Simulation summary

With r2SCAN on HSE06 geometries, we obtain for a Si monovacancy in beta-N4Si3 in P63/m, #176 (charge -1, spin 1/2, about C1 symmetry, nucleus: N with 3 Si at 1.73 to 1.75 Å, 2.85 Å from the atom with the most spin) a ¹⁴N nuclear quadrupole coupling constant of -1.90 MHz and a ∫(ρ↑ − ρ↓) dV over the atom's Voronoi cell of 0.024 electrons.